First-principles data

crystal of ZnTe grown at anion share 0.55 and a temperature of 750 °C, with phosphorus doping of 10^17.9 per cm³ / our DFT code (r²SCAN) / log10 p (cm^-3): 18.05 / acceptor ionization energy: 0.0447 eV / dopant supersaturation: -0.694 eV
TlCd₂Cl₇ in R3̄m / HSE / theoretical E_g^dir: 1.59 eV
Ca(OH)I in Pnma / r²SCAN+rVV10 / theoretical energy gap: 4.34 eV
Na2MoO4 in Fddd / r²SCAN / ε_∞ (r2SCAN): 2.65
(112)-oriented NdRhIn₅ surface in P4/mmm / learned potential, on a structure that it relaxed and DFT didn't / MLIP adsorption energy of H (MLIP-relaxed structure, no DFT relaxation): -0.34 eV / CH₃ adsorption energy E_ads by machine-learned force field (MLFF-optimised geometry, not re-optimised with DFT): 0.76 eV / E_ads(H) − E_ads(CH₃) (ML potential energies and geometry, not DFT-relaxed): -1.10 eV
Cu₃Ga₂Al₃ in R3m / r²SCAN / shear modulus G: 63 GPa / elastic modulus (E): 158 GPa
surface with H–Si(O)–Si–F dimers under +0.5% strain / VASP (PBE, half hole) / Si 2p core-level shift of the right atom: 0.86 eV
GaAs, doped with 10^20.65 cm⁻³ Be, grown at 900 °C with anion share 0.7 / HSE (33% exact exchange) defect energies in mass action (remark: in holes, at the solubility limit) / log10 of the doping limit per cubic centimeter: 19.91